Simulation summary

Compound  Space group  Functional  Result
Zn2GeTe4  I-42m, no. 121  r²SCAN shifted to the HSE06 gap + SOC  theoretical absorption onset relative to the band gap 0.52 eV; direct absorption edge (α = 10 μm⁻¹) 1.87 eV; direct absorption coefficient at 589 nm 20 per μm; photovoltaic efficiency limit of a 0.5 μm film from direct optical transitions 17.6 %
C8H8N18O8  P-1  r²SCAN+rVV10  ΔE(VB1–VB2) 0.29 eV
Nb2Cr3B4  P21/c  DFT-r2SCAN  net magnetization 0.00 Bohr magnetons per atom
Ca5Sn2As6  Pbam, no. 55  r²SCAN+rVV10  mean atoms-in-molecules (AIM) basin volume for Ca 14.4 Å^3; mean atoms-in-molecules (AIM) basin volume for Sn 23.2 Å^3; mean atoms-in-molecules (AIM) basin volume for As 35.3 Å^3